DFT results

Task: estimate the r2SCAN+rVV10 result for the etch step (*O)3SiF + HF(g) + NH3(g) → (*O)2SiF2 + *OH + NH3(g) (HF breaking the Si-O back bond, with NH3 as the proton's relay) on amorphous SiO2 with 4.1 OH per nm² (at a site where one Si atom starts bonded to F at 1.59, O at 1.60, O at 1.63, O at 1.63 Å, 1.45 nm² cell) (remark: not checked against measurements; a proton is already shared or passed in the adsorbed state; one patch of a glass that a learned potential made; one site of one small amorphous model; the reference surface relaxed to a lower form; the surface is metastable, as it has a lower form).
Answer: coadsorption energy of the two molecules before reaction (negative = bound) -1.75 eV

Task: estimate the HSE06-D3(BJ)//r2SCAN+rVV10 result for the etch step (*N)SiF3 + HF(g) + HF(g) → *NH + HF(g) + SiF4(g) (HF breaking the last Si-N back bond, with a second HF as the proton's relay; once the site has reacted with 2 HF; the site also has a dative bond to *NH2) on amorphous Si3N4 with 4.3 NH2 and 4.3 NH per nm² (at the Si that starts bonded to F at 1.61, F at 1.61, F at 1.63, N at 1.73 and N at 2.15 Å, whose 1.73 Å bond breaks, 1.16 nm² cell) (remark: not checked against measurements; one patch of a glass that a learned potential made; one site of one small amorphous model; the surface is metastable, as it has a lower form).
Answer: coadsorption energy E_coads of both reactant molecules (negative = bound) -1.39 eV